Computed values

orthorhombic GaZrH (#62) by r2SCAN → Zr 4d PDOS per atom integrated over occupied states 3.1, centre of gravity of the occupied Zr 4d states with respect to the Fermi energy -3.08 eV, Ga 4s PDOS per atom integrated over occupied states 1.0, centre of gravity of the occupied Ga 4s states with respect to the Fermi energy -7.57 eV, Ga 4p PDOS per atom integrated over occupied states 2.3, centre of gravity of the occupied Ga 4p states with respect to the Fermi energy -3.55 eV